DFT results

## RuCl₄ adsorbed on CH₃-precovered Ru(0001) with 5.9 CH₃ per nm², simulation cell of 1.02 nm² in the surface plane
RPBE//rev-vdW-DF2 results
remark: the same calculation in rev-vdW-DF2 missed its lab check on clean surfaces; it may split as it lands
change in adsorption energy from the clean surface (positive if weaker): 2.00 eV

## MoOCl4 adsorbed on Si-terminated tetragonal MoSi2(112) precovered with 16.9 Si per nm², 1.24 nm² cell
RPBE//rev-vdW-DF2 results
remark: the same calculation in rev-vdW-DF2 missed its lab check on clean surfaces; the surface itself rearranges; the layer rearranges into a lower form than its reference; it may split as it lands; the layer has a lower arrangement that the search missed
change in adsorption energy from the clean surface (positive if weaker): 0.59 eV

## HI adsorbed on the Si-terminated NbSi₂(10-12) surface precovered with 9.8 Si atoms/nm², simulation cell of 1.53 nm² in the surface plane
r2SCAN+rVV10//rev-vdW-DF2 results
remark: the same calculation in rev-vdW-DF2 missed its lab check on clean surfaces; an adsorbed state may be short-lived; it binds differently on the clean surface
change in adsorption energy from the clean surface (positive if weaker): 0.05 eV

## SiHCl3 adsorbed on Co/Si-terminated CoSi(100) precovered with 2.6 acac per nm², 1.56 nm² cell, acac: acetylacetonate
r2SCAN+rVV10//rev-vdW-DF2 results
remark: the same calculation in rev-vdW-DF2 missed its lab check on clean surfaces; a pose with a barely broken bond is lower; an adsorbed state may be short-lived; it may split as it lands; the slab's lower magnetic state isn't used; the clean surface's cell may differ in width; it binds differently on the clean surface
change in adsorption energy from the clean surface (positive if weaker): 0.71 eV

## Rh(hfac)(CO)2 adsorbed on Rh(211) precovered with 5.6 NH per nm², 1.78 nm² cell, hfac: hexafluoroacetylacetonate
optB88-vdW//rev-vdW-DF2 results
remark: the same calculation in rev-vdW-DF2 missed its lab check on clean surfaces; it binds differently on the clean surface
change in adsorption energy from the clean surface (positive if weaker): 1.29 eV

## SiH(CH₃)₃ adsorbed on N(CH₃)₂-precovered Mo(110) with 4.5 N(CH₃)₂ per nm², simulation cell of 1.12 nm² in the surface plane
optB88-vdW//rev-vdW-DF2 results
remark: the same calculation in rev-vdW-DF2 missed its lab check on clean surfaces; an adsorbed state may be short-lived; it may split as it lands
change in adsorption energy from the clean surface (positive if weaker): 0.00 eV

## SiHI₃ on δ-Ni₂Si(100) in the b < a < c setting, Ni-terminated, precovered with PF₃ (2.9 nm⁻²), simulation cell of 1.05 nm² in the surface plane
RPBE//rev-vdW-DF2 results
remark: the same calculation in rev-vdW-DF2 missed its lab check on clean surfaces; the layer rearranges into a higher form than its reference, and a lower one may exist; an adsorbate has partly split; an adsorbed state may be short-lived; it may split as it lands
change in adsorption energy from the clean surface (positive if weaker): 0.86 eV

## H₂O adsorbed on CO-precovered Ir(111) with 7.8 CO per nm², simulation cell of 1.03 nm² in the surface plane
optB88-vdW//rev-vdW-DF2 results
remark: the same calculation in rev-vdW-DF2 missed its lab check on clean surfaces; it binds differently on the clean surface
change in adsorption energy from the clean surface (positive if weaker): 0.20 eV

## CH₃ on EtCp-precovered (3.0 nm⁻²) Al/Ni-terminated NiAl(110), simulation cell of 1.64 nm² in the surface plane
RPBE//rev-vdW-DF2 results
remark: the same calculation in rev-vdW-DF2 missed its lab check on clean surfaces; the clean surface's cell may differ in width
change in adsorption energy from the clean surface (positive if weaker): -0.44 eV

## SiH₂I₂ on CO-covered, Si-terminated Mo₃Si(110) (CO coverage 3.0 nm⁻²), simulation cell of 1.35 nm² in the surface plane
RPBE//rev-vdW-DF2 results
remark: the same calculation in rev-vdW-DF2 missed its lab check on clean surfaces; it may split as it lands; an adsorbed state may be short-lived
change in adsorption energy from the clean surface (positive if weaker): 0.12 eV

## SiCl4 adsorbed on Ru/Si-terminated CsCl-type RuSi(110) precovered with 16.5 Ru per nm², simulation cell of 0.97 nm² in the surface plane
rev-vdW-DF2 results
remark: this method missed its lab check on clean surfaces; the program warned about an electronic state; it binds differently on the clean surface
change in adsorption energy from the clean surface (positive if weaker): -0.28 eV

## AlH3(N(CH3)3) adsorbed on Al-terminated RuAl(100) precovered with 2.5 Me-amd per nm², 1.61 nm² cell, Me-amd: N,N'-dimethylacetamidinate
optB88-vdW//rev-vdW-DF2 results
remark: the same calculation in rev-vdW-DF2 missed its lab check on clean surfaces; the clean surface's cell may differ in width
change in adsorption energy from the clean surface (positive if weaker): 0.40 eV

## SiH3Cl adsorbed on Si-terminated MnP-type RhSi(011) (axes b < a < c) precovered with 4.4 PF3 per nm², simulation cell of 1.58 nm² in the surface plane
optB88-vdW//rev-vdW-DF2 results
remark: the same calculation in rev-vdW-DF2 missed its lab check on clean surfaces; an adsorbed state may be short-lived; it binds differently on the clean surface
change in adsorption energy from the clean surface (positive if weaker): 0.13 eV

## SiH₄ on N(CH₃)₂-covered, Si-terminated TaSi₂(10-12) (N(CH₃)₂ coverage 3.9 nm⁻²), simulation cell of 1.53 nm² in the surface plane
rev-vdW-DF2 results
remark: this method missed its lab check on clean surfaces; the layer rearranges into a higher form than its reference, and a lower one may exist; an adsorbed state may be short-lived
change in adsorption energy from the clean surface (positive if weaker): 0.57 eV

## TiCl₄ on CH₃-covered, Al-terminated Al₃Ti(110) (CH₃ coverage 7.1 nm⁻²), simulation cell of 1.4 nm² in the surface plane
optB88-vdW//rev-vdW-DF2 results
remark: the same calculation in rev-vdW-DF2 missed its lab check on clean surfaces; the layer has a lower arrangement that the search missed; the layer is metastable; it binds differently on the clean surface
change in adsorption energy from the clean surface (positive if weaker): 1.89 eV

## SiH2I adsorbed on Si-terminated CoSi2(111) precovered with 2.7 Me-amd per nm², 1.49 nm² cell, Me-amd: N,N'-dimethylacetamidinate
r2SCAN+rVV10//rev-vdW-DF2 results
remark: the same calculation in rev-vdW-DF2 missed its lab check on clean surfaces; an adsorbed state may be short-lived; the layer has a lower arrangement that the search missed; the clean surface's cell may differ in width
change in adsorption energy from the clean surface (positive if weaker): -0.08 eV